DFT results

According to DFT-r2SCAN, tetragonal ScHfIn<sub>2</sub> in P4/mmm has a shear modulus of 53.5 GPa, an elastic modulus of 133 GPa, a Poisson's ratio σ of 0.25, a D<sub>calc</sub> of 8.65 g/cm³, a bulk modulus B of 87.9 GPa and an A^U of 0.34.
At the DFT-r2SCAN level, tetragonal TaMo in P4/nmm shows a DOS at E<sub>F</sub> of 0.65 per eV per atom.
At the DFT-r2SCAN level, La3CmO4Cl4 in Pmm2 shows a Cm–O nearest-neighbor distance of 2.32 Å, a closest La–O contact distance of 2.38 Å, a closest La–Cl contact distance of 3.15 Å and a Cm–Cl nearest-neighbor distance of 3.16 Å.
At the DFT-r2SCAN level, hexagonal Y<sub>3</sub>FeIn<sub>3</sub>Ge<sub>2</sub> in P-62m shows an Y 4d contribution to N(E<sub>F</sub>) in states per eV per Y atom of 0.37, a Fe 3d contribution to N(E<sub>F</sub>) in states per eV per Fe atom of 1.19, an In 5s contribution to N(E<sub>F</sub>) in states per eV per In atom of 0.016, an In 5p contribution to N(E<sub>F</sub>) in states per eV per In atom of 0.084, a Ge 4s contribution to N(E<sub>F</sub>) in states per eV per Ge atom of 0.003 and a Ge 4p contribution to N(E<sub>F</sub>) in states per eV per Ge atom of 0.051.